- w-AlN, N-B pair (Nᵢ–B(Al)), charge 0, spin 1/2, about Cs symmetry, nucleus: N with 1 N at 1.36 Å and 3 Al at 1.88 to 1.94 Å, 1.36 Å from the atom with the most spin: HSE06 hybrid DFT ¹⁴N principal hyperfine coupling constant (smallest in magnitude) -8.10 MHz, ¹⁴N principal hyperfine coupling constant (middle by magnitude) -8.79 MHz, principal ¹⁴N hyperfine coupling constant of largest magnitude 32.1 MHz, core-polarization contribution to the ¹⁴N isotropic hyperfine coupling constant -12.7 MHz
- wurtzite GaN (P6₃mc, no. 186), Mg-F pair (Mg(Ga)–F(N)), charge 0, spin 1/2, about C1 symmetry, nucleus: N with 4 Ga at 1.94 to 1.95 Å, 1.95 Å from the atom with the most spin: HSE06 hybrid DFT (remark: this charge is never the stable one) ¹⁴N principal hyperfine coupling constant (smallest in magnitude) 23.9 MHz, ¹⁴N principal hyperfine coupling constant (middle by magnitude) 24.0 MHz, principal ¹⁴N hyperfine coupling constant of largest magnitude 32.7 MHz, core-polarization contribution to the ¹⁴N isotropic hyperfine coupling constant -2.40 MHz
- beta-Si₃N₄, Hf-Al pair (Hf(Si)–Al(Si)), charge 0, spin 1/2, about Cs symmetry, nucleus: N with 3 Si at 1.75 to 1.77 Å, 2.83 Å from the atom with the most spin, mean of 2 alike: HSE06 hybrid DFT ¹⁴N principal hyperfine coupling constant (smallest in magnitude) 2.21 MHz, ¹⁴N principal hyperfine coupling constant (middle by magnitude) 2.21 MHz, principal ¹⁴N hyperfine coupling constant of largest magnitude 19.7 MHz, core-polarization contribution to the ¹⁴N isotropic hyperfine coupling constant -5.71 MHz
- 4H-SiC (P63mc), S on C's site next to interstitial N, 4H polytype, charge 0, spin 1/2, on the hexagonal site of C, about C1 symmetry, nucleus: N with 1 S at 1.59 Å and 2 Si at 1.71 to 1.73 Å, part of the defect, 3.07 Å from the atom with the most spin: HSE06 hybrid DFT (remark: this charge is never the stable one) ¹⁴N principal hyperfine coupling constant (smallest in magnitude) 0.47 MHz, ¹⁴N principal hyperfine coupling constant (middle by magnitude) 0.48 MHz, principal ¹⁴N hyperfine coupling constant of largest magnitude 0.70 MHz, core-polarization contribution to the ¹⁴N isotropic hyperfine coupling constant 0.10 MHz
- BN (F-43m), Mg on B's site, charge +1, spin 1, about C3v symmetry, nucleus: N with 4 B at 1.55 to 1.57 Å, 2.37 Å from the atom with the most spin, mean of 6 alike: HSE06 hybrid DFT (remark: probably depends on the cell's size) ¹⁴N principal hyperfine coupling constant (smallest in magnitude) -0.08 MHz, ¹⁴N principal hyperfine coupling constant (middle by magnitude) 0.09 MHz, principal ¹⁴N hyperfine coupling constant of largest magnitude 5.44 MHz, core-polarization contribution to the ¹⁴N isotropic hyperfine coupling constant -1.84 MHz